adsorbed Cr(CO)₆ on alpha-cristobalite SiO₂(101), 4.9 single SiOH/nm², 0.61 intact molecules per nm²
functional: r²SCAN+rVV10
closest-contact distance between adsorbate O and surface H atoms not bonded to each other: 2.51 Å

V_O near the a-Al₂O₃/a-InGaZnO₄ interface, 1.4 Å into the amorphous Al2O3 from interface 2, total charge 0, reaction: the O vacancy + H2 → 2 H on its cations
functional: DFT-HSE06
remark: one path at one site in one model; not checked against measurements
energy of the initial state with respect to the neutral site plus free H₂: 0.35 eV
saddle-point energy relative to the neutral site and H₂ at infinite separation: 1.71 eV
final-state energy relative to the isolated neutral site and gas-phase H₂: -0.32 eV

nitrided Si(001)/SiO₂ stack, mean line of the regular Si atoms inside the amorphous SiO2 in a stack
functional: HSE06 ΔSCF
remark: one small model of the interface; includes this model's interface dipole
Si 2p XPS peak position in binding energy (Si VBM at zero, calibrated to one measured peak): 103.17 eV

free pair of neutral germanium and molybdenum atoms, lowest electronic state found, unrestricted calculation
functional: scalar-relativistic r²SCAN
⟨S²⟩ at 0.7 Å: 0.00
⟨S²⟩ at 0.8 Å: 0.00
⟨S²⟩ at 0.9 Å: 0.00
⟨S²⟩ at 1 Å: 0.00
⟨S²⟩ at 1.1 Å: 0.00
⟨S²⟩ at 1.2 Å: 2.01

rutile SnO₂, Sn-site Mg (Mg_{Sn}), charge -1, spin 1/2, about Cs symmetry, nucleus: Mg with 6 O at 2.02 to 2.20 Å, part of the defect, 2.2 Å from the atom with the most spin
functional: DFT-HSE06
remark: the isotropic part lacks core polarization
²⁵Mg isotropic hyperfine coupling constant: 1.53 MHz
²⁵Mg axial hyperfine parameter b (A∥ = a + 2b): -0.25 MHz

Au₃K₂ (Immm), relaxed using the r2SCAN functional, a the shortest axis and c the longest
functional: LAK
G/A (ballistic) across (001): 0.132 ×10¹⁵ S/m²
G/A (ballistic) across (100): 0.283 ×10¹⁵ S/m²
G/A (ballistic) across (010): 0.293 ×10¹⁵ S/m²
G/A (ballistic) across (110): 0.332 ×10¹⁵ S/m²
G/A (ballistic) across (101): 0.273 ×10¹⁵ S/m²
G/A (ballistic) across (011): 0.276 ×10¹⁵ S/m²

CdSe (F-43m), extrinsic stacking fault on (111)
functional: DFT-r2SCAN
remark: not checked against measurements
fault energy per unit area: -1.2 mJ/m²
unrelaxed fault energy: -1.1 mJ/m²

H abstraction from adsorbed SiHOC(CH₃)(CHC(CH₃)(O)), giving SiOC(CH₃)(CHC(CH₃)(O))* + H*, on Ir(211)
functional: optB88-vdW//rev-vdW-DF2
remark: the same calculation in rev-vdW-DF2 missed its lab check
activation energy from the adsorbed reactant: 0.87 eV

gas-phase reaction CoCl2(CO) → CoCl2 + CO
functional: ωB97M-V//PBE0-D3(BJ)
remark: this method missed its lab check; a ground state's spin is unsure
bond dissociation enthalpy (BDE) at 298 K: 29.6 kJ mol⁻¹
ΔG_rxn at 298 K and 1 bar: -4 kJ mol⁻¹
ΔG_rxn at 500 K and 1 bar: -28 kJ mol⁻¹
ΔG_rxn at 700 K and 1 bar: -52 kJ mol⁻¹

the reaction Ru(MeCp)2(g) → Ru(s) + 17/2 C(s) + 7/2 CH4(g)
functional: RPBE//rev-vdW-DF2
remark: this method missed its lab check, putting depositions too far uphill
ΔE_el for the reaction: -3.43 eV
Gibbs free energy change at 200 °C for gaseous reactants and products each at 1 bar: -4.95 eV
Gibbs free energy change at 300 °C for gaseous reactants and products each at 1 bar: -5.23 eV
Gibbs free energy change at 400 °C for gaseous reactants and products each at 1 bar: -5.50 eV

amorphous oxide with a metal composition of In:Ga:Zn = 1:3:6, H atom (neighbours Zn at 1.62 Å (which has 3 O), Zn at 1.89 Å (4 O); nearest O at 2.65 and 2.88 Å) at an O vacancy holding one H (charge 0; as H on metal; the missing O was bonded to 2 Ga and 2 Zn; nearest metals Zn at 1.8 Å, Zn at 2.2 Å, Ga at 2.7 Å, Ga at 3.1 Å and Ga at 3.4 Å)
functional: HSE06 on r²SCAN geometries
remark: a learned potential made the glass; this form is never the stable one in HSE06
spin-up minus spin-down s-electron count in the atomic PAW sphere: 0.001 electrons

β-Si₃N₄ (P6₃/m), Si-site Au (Au_{Si}), charge +1, spin 1, about C1 symmetry, nucleus: Si with 4 N at 1.70 to 1.76 Å, 1.76 Å from the atom with the most spin
functional: DD-PBE0 on HSE06 geometries
remark: the isotropic part lacks core polarization
²⁹Si isotropic hyperfine coupling constant: 6.59 MHz
²⁹Si anisotropic hyperfine parameter b (with A∥ = a + 2b): -0.30 MHz

the gas-phase reaction Si(allyl)H3 → SiH3 + allyl
functional: CCSD(T)//PBE0-D3(BJ)
remark: not checked against measurements; the program warned about an electronic state
bond dissociation enthalpy (BDE) at 298 K: 300.6 kJ mol⁻¹

Mo (Im3̄m), unsupported 0.18-nm-thick nanosheet with (111) faces, made, 2-atomic-layer-thick film
functional: RPBE on rescaled r²SCAN geometries
broadened density of states at the Fermi level (E_F in the band gap): 0.000 states/(eV atom)

TiSi₂ (Fddd), Ti-site Ag (Ag_{Ti})
functional: DFT-r2SCAN
QTAIM atomic charge q(Ag): -0.29 e
μ(Ag): 0.0 Bohr magnetons
relaxation volume ΔV_rel: 4.6 Å³
minimum Ag-Si distance: 2.63 Å
minimum Ag-Ti distance: 3.20 Å

gaseous ZnH(iPr), name: hydrido(isopropyl)zinc
functional: ωB97X-D3(BJ)
zero-point vibrational energy (ZPVE): 2.706 eV

zinc-blende GeSi (F4̄3m), Li interstitial (Liᵢ)
functional: DD-RSH-CAM
remark: a lower state may be missing; this method missed its lab check
upper limit of the stable charge-state range: 1 e
q_min (lowest stable charge state): 0.00 e

N₂/Ru(0001) with 1.3 preadsorbed C6H5C2H5 per nm², 1.59 nm² cell, PhEt: ethylbenzene
functional: RPBE//rev-vdW-DF2
remark: the same calculation in rev-vdW-DF2 missed its lab check on clean surfaces; the clean surface's cell may differ in width
ΔΔE_ads vs. clean surface (positive = weaker binding): 0.05 eV

4H-SiC (P6₃mc), N interstitial next to the N interstitial (Nᵢ–Nᵢ), 4H polytype, charge -1, spin 1/2, about C1 symmetry, nucleus: C with 2 N at 1.38 to 1.40 Å and 2 Si at 1.84 to 1.86 Å, 1.38 Å from the atom with the most spin
functional: r²SCAN on HSE06 geometries
remark: this charge is never the stable one; in a test radical the isotropic part was over 25% off the all-electron value
carbon-13 contact hyperfine coupling: -11.9 MHz
¹³C anisotropic hyperfine parameter b (A∥ = a + 2b): 8.81 MHz

a-In-Ga-Zn-O (In:Ga:Zn = 2:1:2) containing an H_i defect, mean value over the sites
functional: DD-PBE0
remark: a learned potential made the glass; not checked against measurements; some of its traps are shallow in r2SCAN, and may ionise in a larger cell
energy of a hydroxyl with two nearby trapped electrons relative to the hydride in charge state -1: -0.48 eV

tetragonal (P4mm) PbTiO₃(001) sandwiched between RuO₂-terminated SrRuO₃(001) electrodes under short-circuit conditions, 17 cation planes with PbO outermost, ε_biaxial = -3%, SrRuO₃ (Pm-3m perovskite) strained to the film's in-plane cell, sharp-interface monodomain model
functional: r²SCAN+rVV10
remark: this method missed its lab check; sensitive to spin; carriers spilled into the film in r2SCAN+rVV10, so barriers and fields reflect a pinned band edge, not the interface; includes any change in the interface's bonding
change in electron Schottky barrier height on polarization reversal (P away from minus toward the electrode): 2.02 eV
electron barrier for polarization away from the electrode minus that for polarization toward it, with the difference scaled to a thick film: 2.32 eV
effective screening length λ_eff: 0.087 Å

hydroxylated (1̄11) surface of monoclinic HfO₂ with 2.3 terminal OH/nm² and 2.3 bridging OH/nm², band of the symmetric Mo-O stretch of O bonded to Hf and Mo (mixed with the skeletal bend at Hf bonded to seven O; one mode per cell) at the reacting site after the step O-H* + MoO2Cl2 → O-MoO2Cl* + HCl, 1.3 nm² per periodic cell
functional: r²SCAN+rVV10
remark: such values missed their lab check in r2SCAN+rVV10; the product may have lower forms
harmonic vibrational frequency: 877 cm^-1
ω_harm (D in place of H): 877 cm^-1

the aqueous conversion of [Ce(NH3)(H2O)8]³⁺ (tricapped trigonal prismatic, doublet) to [Ce(NH3)(H2O)7]³⁺ (square antiprismatic, doublet), balanced by liquid water
functional: r²SCAN-D4/SMD//B3LYP-D4 with no outer waters
remark: not checked against measurements; Ce's f orbital was held fixed, which can move it by several kJ/mol
standard Gibbs free energy change at 25 °C: -3.0 kJ mol⁻¹

bare NiSi(010), in the setting Pnma, whose b is the shortest axis, C atom (in C4F6, which has no bond to the surface; bonded to 2 F and 2 C; one of 2 alike) of reacted octafluorocyclobutane (split into C4F6 (with no bond to the surface) and 2 × F (on Si)), coverage 0.89 per nm²
functional: RPBE ΔSCF on r²SCAN+rVV10 geometries
remark: not checked against measurements; the thin slab distorts; the surface is metastable, as it has a lower form; other products may be lower; a charge-transfer final state, so the main line may lie higher
core-level C 1s binding-energy shift (relative to C bonded to 2 F and 2 C in gaseous C4F8, after adding the adsorbate-free surface's work function): -1.95 eV

third transition state in the aqueous cleavage of the Si-Ge bond of Si(GeH3)2F-GeH3 (a cluster model of SiGe) by water, 3 further explicit waters, in pure water, associative path; at this point: 2 H transfers
functional: B3LYP-D4/C-PCM
Si–Ge(leaving group) distance: 4.179 Å
unsigned wavenumber of the imaginary mode: 1131 cm^-1

SOBr₂⁺ → Br⁺ + SOBr in the gas phase
functional: ωB97M-V//ωB97X-D3(BJ)
remark: not checked against measurements
dissociation energy at 0 K: 2.98 eV

Ni₃Si (Pm3̄m), carbon trapped by the silicon vacancy
functional: r²SCAN+rVV10 on rescaled r²SCAN geometries
remark: not checked against measurements
log₁₀ c_v for 50% C trapping at 100 °C (c_v in vacancies per host atom): -15.0
log₁₀ c_v for 50% C trapping at 400 °C (c_v in vacancies per host atom): -9.2
log₁₀ c_v for 50% C trapping at 800 °C (c_v in vacancies per host atom): -6.5

gas-phase dissociation ZnMe(OSiH3) → Zn(OSiH3) + CH3
functional: ωB97M-V//ωB97X-D3(BJ)
remark: not checked against measurements
bond dissociation energy D_0: 3.32 eV

I⁻ production by DEA to gas-phase SiFBrI with SiFBr as the neutral fragment
functional: r²SCAN-D4//ωB97X-D3(BJ)
remark: not checked against measurements
minimum energy thermochemically required for the reaction at 0 K: -1.36 eV

amorphous In-Zn mixed oxide with a molar In-to-Zn ratio of 1:2, Zn atom (bonded to 4 O; 2.94 Å from the defect) at an O vacancy holding one H (charge +1; as H on metal; the missing O was bonded to 2 In and 2 Zn; nearest metals Zn at 1.9 Å, In at 2.1 Å, In at 2.3 Å, Zn at 2.9 Å and Zn at 3.5 Å)
functional: LAK on r²SCAN geometries
remark: such values missed their lab check; a learned potential made the glass; the sign means little, as η is near 1
⁶⁷Zn quadrupolar coupling constant C_Q: -27.4 MHz

La-doped wurtzite GaN with La on 33.3% of cation sites, (0001) film, ε_xx = ε_yy = -3%, single SQS cell (Ga₃₂La₁₆N₄₈), single ferroelectric domain
functional: DFT (LDA)
remark: not checked against measurements
31 component of the piezoelectric stress tensor e: -1.01 C m⁻²
15 component of the piezoelectric stress tensor e: -0.80 C m⁻²
effective piezoelectric stress coefficient e31,f of a clamped film: -1.01 C m⁻²

amorphous oxide with a metal composition of In:Ga:Zn = 3:2:1, O atom (bonded to 2 In, 1 Ga and 1 Zn; to 1 In, 1 Ga and 1 Zn without the defect; 3.49 Å from the defect) at interstitial H (charge +1; as a hydroxyl; nearest metals Ga at 2.4 Å, Ga at 2.7 Å, In at 2.8 Å, Ga at 3.1 Å and Ga at 3.4 Å)
functional: LAK on r²SCAN geometries
remark: such values missed their lab check; a learned potential made the glass
¹⁷O C_Q: -2.92 MHz